First-principles data

According to PBEsol, KCdFCl2 (P21/m) has a conduction-band effective mass of 0.48 m_e.
At the PBEsol+D3 level, Al2B4N5P (R3) shows a conduction-band effective mass of 0.80 m_e.
At the PBEsol level, ordered K0.2Na0.8I (#139) shows a conduction-band effective mass of 0.28 m_e.
At the rev-vdW-DF2 level, a sheet of BiSb3Te6 (#6) (thickness of 2 layers) shows a conduction-band effective mass of 0.08 m_e.
At the PBEsol level, Cs2GeF2Br4 (#139) shows a conduction-band effective mass of 0.61 m_e.
At the SOGGA level, Cr2SrRb2O8 (#166) shows a conduction-band effective mass of 2.62 m_e.
According to rVV10, a sheet of Ga5InTe4S2 (#8) (thickness of 2 layers) has a conduction-band effective mass of 0.30 m_e.
According to LDA, a sheet of Sb6S4Se2Te3 (Cm) (2 layers) (remark: doubtful: the gap is so narrow that the bands may be inverted) has a conduction-band effective mass of 0.12 m_e.
At the r²SCAN level, Sr2TeBr2 (#166) shows a conduction-band effective mass of 0.62 m_e.
At the r2SCAN+D3(BJ)-ATM level, a sheet of CdI2-type CaI2 (thickness of 2 layers) shows a conduction-band effective mass of 0.60 m_e.
At the r2SCAN+rVV10+SOC level, K2RbI3 (#164) shows a conduction-band effective mass of 0.34 m_e.
At the rSCAN level, V2MgO6 (#12) (remark: doubtful) shows a conduction-band effective mass of 3.00 m_e.
At the mBJ level, SnAg4Mg2GeSe8 (#5) shows a conduction-band effective mass of 0.22 m_e.
According to LDA, GaInRb2As2O (#8) has a conduction-band effective mass of 0.13 m_e.
According to r²SCAN, Pt2OCl2 (#141) has a conduction-band effective mass of 1.77 m_e.
According to r²SCAN, Sr5N2S2 (#12) has a conduction-band effective mass of 0.32 m_e.
According to rSCAN, AgLi2FrS2 (#12) has a conduction-band effective mass of 0.45 m_e.
According to PBEsol, Cs2InBr2Cl3 (Fmm2) has a conduction-band effective mass of 0.55 m_e.
At the AM05 level, Pb4S2SeTe (#166) (remark: doubtful) shows a conduction-band effective mass of 0.14 m_e.
At the r²SCAN level, InAl2P2As (P63mc) shows a conduction-band effective mass of 0.32 m_e.
At the TM level, SnCu2Br6 (#148) shows a conduction-band effective mass of 0.29 m_e.
At the PBEsol level, Sn2Ge3SeTe4 (#160) shows a conduction-band effective mass of 0.22 m_e.
At the r2SCAN+D3(BJ) level, a sheet of HRhS2 (#31) (thickness of 2 layers) (remark: doubtful) shows a conduction-band effective mass of 0.25 m_e.
At the PBEsol level, CdSr2O3 (#71) shows a conduction-band effective mass of 0.31 m_e.